Calculated properties

Formula	Symmetry	System	Functional	Result	measured
LaAl7N8	P4/mmm	-	DFT-PBEsol	D_calc 4.591 g/cm3; average nearest-neighbor distance 1.963 Å; cell parameter a 3.072 Å; lattice parameter c 16.86 Å; average La-site bond length (6 nearest neighbors) 2.318 Å	-
Ge₂Sb₂S₅	P3̄m1	-	rev-vdW-DF2	D_calc 4.533 g/cm3; average nearest-neighbor distance 2.693 Å; cell parameter a 3.874 Å; lattice parameter c 15.48 Å; average Sb-site bond length (3 nearest neighbors) 2.668 Å	-
CoPdNi₂Ge₄	Pm	-	DFT (LDA)	D_calc 8.904 g/cm3; average nearest-neighbor distance 2.336 Å; cell parameter a 5.371 Å; cell length b 3.366 Å; lattice parameter c 5.914 Å; angle between the a and c axes of the conventional cell 90.39 deg	-
CuAl3	P4/mmm	-	DFT-PBE	D_calc 3.965 g/cm3; average nearest-neighbor distance 2.674 Å; cell parameter a 2.801 Å; lattice parameter c 7.711 Å; smallest separation between any copper atom and another atom 2.631 Å	-
ordered Hf₀.₂₅Zr₀.₇₅S₂	Amm2	-	DFT-PBE	D_calc 4.732 g/cm3; average nearest-neighbor distance 2.546 Å; cell parameter a 4.412 Å; cell length b 8.799 Å; lattice parameter c 12.81 Å; average S-site bond length (2 nearest neighbors) 2.548 Å	-
HfSiTe	P4/nmm	-	PBE+D3(BJ)	D_calc 8.914 g/cm3; average nearest-neighbor distance 2.746 Å; cell parameter a 3.648 Å; lattice parameter c 9.357 Å; average Hf-site bond length (8 nearest neighbors) 2.829 Å	density = 8.47 g/cm³ (calculated from lattice parameters), a = 3.67, c = 9.73 Å
ordered Hf₀.₇₅Ti₀.₂₅O₂	Pmmm	-	DFT (LDA)	D_calc 8.565 g/cm3; average nearest-neighbor distance 2.006 Å	-
ordered Mg₀.₅Zn₀.₅O	R3m	-	DFT-PBEsol	D_calc 4.259 g/cm3; average nearest-neighbor distance 1.970 Å; cell parameter a 3.234 Å; lattice parameter c 15.71 Å; average O-site bond length (4 nearest neighbors) 1.975 Å	-
perovskite RbMnF3	Pm-3m	-4.5% biaxial strain in the (001) plane	DFT-PBEsol	D_calc 4.586 g/cm3; average nearest-neighbor distance 2.220 Å; smallest first-neighbour distance of manganese 2.017 Å; maximum first-shell Mn–neighbour separation r_max 2.196 Å; relative change in the (001) interplanar spacing 3.966 %	unstrained RbMnF3 (Pm-3m): density = 4.31 g/cm³
kappa-Fe3AlC	Pm-3m	-0.75% biaxial strain in the (110) plane	DFT-PBEsol	D_calc 6.807 g/cm3; average nearest-neighbor distance 1.998 Å; smallest first-neighbour distance of iron 1.842 Å	-
VAl₃N	Pm3̄m	-	DFT-PBE	D_calc 3.726 g/cm3; average nearest-neighbor distance 2.177 Å; cell parameter a 4.021 Å; average Al-site bond length (2 nearest neighbors) 2.011 Å	-
rock-salt ScN	Fm-3m	-1.2% uniaxial strain along [110]	DFT-PBEsol	D_calc 4.431 g/cm3; average nearest-neighbor distance 2.222 Å; smallest first-neighbour distance of scandium 2.222 Å; maximum first-shell Sc–neighbour separation r_max 2.238 Å; ⟨ε⊥⟩ 0.230 %	unstrained ScN (cubic, Fm-3m): density = 4.21 g/cm³ (theoretical (fully dense) density)